quaternary Heusler MnFeNiGa by r²SCAN → g(EF) 0.46 per eV per atom
ordered Ta0.5Nb0.5 (Cmmm) by r²SCAN → g(EF) 1.34 per eV per atom
Nb2CoSi2 (Immm) by r²SCAN → g(EF) 0.56 per eV per atom
Hf4Ir3Pd (Pm) by r²SCAN → g(EF) 0.73 per eV per atom
LaY4Al5 (P4/mmm) by r²SCAN → g(EF) 0.35 per eV per atom
La4Re6O19 (I23) by r²SCAN → g(EF) 0.086 per eV per atom
Y2MgPt4Si3 (P-4m2) by r²SCAN → g(EF) 0.43 per eV per atom
Ni4ZnN (C2/c) by r²SCAN → g(EF) 0.57 per eV per atom
AgCu8Se6 (R-3) by r²SCAN → g(EF) 0.64 per eV per atom
RuAs (Pnma) by r²SCAN → g(EF) 0.17 per eV per atom
Ca5PtAg2 (Pbam) by r²SCAN → g(EF) 0.53 per eV per atom
Rh6Zn5Si (Immm) by r²SCAN → g(EF) 0.34 per eV per atom
Pu3Si2 (P21/c) by r²SCAN → g(EF) 1.07 per eV per atom
Sc4PN2 (Cmcm) by r²SCAN → g(EF) 0.40 per eV per atom
Pr3Ru2Ge2 (Pbcm) by r²SCAN → g(EF) 0.36 per eV per atom
Mg2Mn3CrS8 (C2/m) by r²SCAN → g(EF) 0.19 per eV per atom
Ti5Rh4Pt (P4/mmm) by r²SCAN → g(EF) 0.79 per eV per atom
KCo2As2 (I4/mmm) by r²SCAN → g(EF) 0.36 per eV per atom
Ce4Ga2O4S5 (P1) by r²SCAN → g(EF) 0.75 per eV per atom
Ti3TaS8 (R-3m) by r2SCAN+rVV10 → g(EF) 0.37 per eV per atom
K2Cu4Am4S9 (C2/m) by r²SCAN → g(EF) 0.46 per eV per atom
Ti4Fe5Al (P4/mmm) by r²SCAN → g(EF) 0.22 per eV per atom
ScIr2Si2 (I4/mmm) by r²SCAN → g(EF) 0.38 per eV per atom
Y3Mg3Zn2Al (P-62m) by r²SCAN → g(EF) 0.71 per eV per atom
Rb3NaPb2F9 (P-3m1) by r²SCAN → g(EF) 0.23 per eV per atom
VW6Mo5 (Immm) by r²SCAN → g(EF) 0.44 per eV per atom
Y2Pd2Ga3 (C2/m) by r²SCAN → g(EF) 0.49 per eV per atom
VPtGa (Cmmm) by r²SCAN → g(EF) 0.44 per eV per atom
V4Ir2CN (P-3m1) by r²SCAN → g(EF) 0.52 per eV per atom
Pd3Cu2Au4 (C2/m) by r²SCAN → g(EF) 0.28 per eV per atom
La2IrPd3Al4 (P-4m2) by r²SCAN → g(EF) 0.71 per eV per atom
NiMnSe4 (P2/m) by r2SCAN+rVV10 → g(EF) 0.33 per eV per atom